{"compound": "Li6S2HI", "space_group": "C2", "system": "+3% biaxial strain in the (001) plane", "method": "DFT-PBEsol", "harmonic average of the effective mass of holes over crystal directions [m0]": 1.164, "elastic strain energy [meV per atom]": 4.659, "average in-plane stress (tensile positive) [GPa]": 1.434}
{"compound": "ZrVMn", "space_group": "Imma", "method": "DFT-PBEsol", "mean atomic volume [Å^3/atom]": 15}
{"compound": "Mg2CdZnTe4", "space_group": "P3m1", "system": "P3m1 order with 30% unlike pairs", "method": "DFT-PBEsol", "volumetric mass density [g/cm^3]": 4.745, "mean nearest-neighbour distance [Å]": 2.731, "lattice constant a [Å]": 4.488, "c lattice constant [Å]": 29.56}
{"compound": "LaPt4In", "space_group": "F-43m", "system": "-1% biaxial strain in the (001) plane", "method": "DFT-PBEsol", "volumetric mass density [g/cm^3]": 15.55, "mean nearest-neighbour distance [Å]": 2.816, "min. Pt–1NN distance [Å]": 2.654, "maximum first-shell bond length around platinum [Å]": 2.714, "strain perpendicular to the (001) plane [%]": 1.215}
{"compound": "Sb2S3", "system": "nanosheet, -0.75% biaxial strain in its plane", "method": "MACE-MPA-0 (machine-learned potential)", "elastic strain energy [meV per atom]": 0.438, "avg. in-plane σ2D (tension > 0) [N/m]": -0.219}
{"compound": "Pb2ZrSnO6", "space_group": "P4mm", "method": "MACE-MPA-0 (machine-learned potential)", "mean atomic volume [Å^3/atom]": 15}
{"compound": "K3SbBi2O9", "space_group": "P4/mmm", "method": "DFT-PBE", "remark": "doubtful", "D(E) averaged from about 0.4 eV below to about 0.4 eV above EF [states/eV per atom]": 0.220}
{"compound": "Be2Cd2SeTe3", "space_group": "R3m", "method": "DFT-PBE", "incompressibility [GPa]": 46}
{"compound": "AuCoAs", "space_group": "P-62m", "system": "at 5 GPa", "method": "DFT-PBE", "D(E) averaged from about 0.2 eV below to about 0.2 eV above EF [states/eV per atom]": 0.942, "near-EF spin polarization [%]": -58.77, "max. atomic spin moment ms [μB]": 0.951}
{"compound": "Sr2InNbN4", "space_group": "C2/m", "method": "PET-MAD-S 1.6+D3(BJ) (machine-learned potential)", "mean atomic volume [Å^3/atom]": 14}
{"compound": "MnBi2Te4", "system": "nanosheet, +2% biaxial strain in its plane", "method": "DFT-PBE", "magnetization M [Bohr magnetons per atom]": 0.7}
{"compound": "W4S3Se5", "space_group": "P3m1", "system": "-1% biaxial strain in the (0001) plane", "method": "GFN1-xTB (tight binding)", "remark": "doubtful: it relaxed to a cell whose proportions differ from the given one's by over 8%", "mean atomic volume [Å^3/atom]": 18}
{"compound": "BiSbSe2Te", "space_group": "R3m", "method": "DFT (LDA)", "formation energy from the elements [eV/atom]": -0.2}
{"compound": "Ba-I", "method": "DFT (r2SCAN)", "D(E) averaged from about 0.2 eV below to about 0.2 eV above EF [states/eV per atom]": 1.228, "mean magnitude of the group velocity on the Fermi surface [10⁵ m/s]": 3.963, "VRH shear modulus G [GPa]": 6.01, "isotropic Young's modulus in the Voigt–Reuss–Hill (VRH) scheme [GPa]": 14.60, "elastic constant C11 [GPa]": 12.77, "elastic constant C12 [GPa]": 6.41, "experimental value": "shear modulus 4.9 GPa (bcc), Young's modulus 12.7 GPa (bcc), C11 12.6 GPa (single crystal), C12 8 GPa (single crystal)"}
{"compound": "ilmenite-type ZnGeO3", "space_group": "R-3", "system": "at 4.5 GPa", "method": "DFT-PBEsol", "mean atomic volume [Å^3/atom]": 10}
{"compound": "Ga2Al3N2As3", "space_group": "Cm", "method": "PET-OMat-S (machine-learned potential)", "VRH shear modulus G [GPa]": 51.73, "isotropic Young's modulus in the Voigt–Reuss–Hill (VRH) scheme [GPa]": 129.2, "VRH Poisson's ratio": 0.249, "polycrystalline longitudinal elastic wave velocity vl [km/s]": 5.929, "polycrystalline transverse sound velocity [km/s]": 3.427, "Debye temperature from elastic wave velocities [K]": 433.5}